First-principles data

We ran LDA on TiCaN2 (I-42d) (remark: doubtful) and found that its electron effective mass is 1.28 m0.
When NbAu3S2Se2 (Cmm2) is calculated with MN12-L, the hole effective mass m_h* harmonically averaged over directions is 0.419 m0.
We ran r²SCAN on Sn2SeTe (Cm) ([100] axis strained uniaxially by +0.5%) and found that its computed E_gap is 0.4 eV.
When Sc2SrS3O (Cmc21) (ε_biax = +0.75% in the (001) plane) is calculated with PET-OMat-S+D3(BJ) (machine-learned potential), the mean atomic volume is 19 Å³ per atom.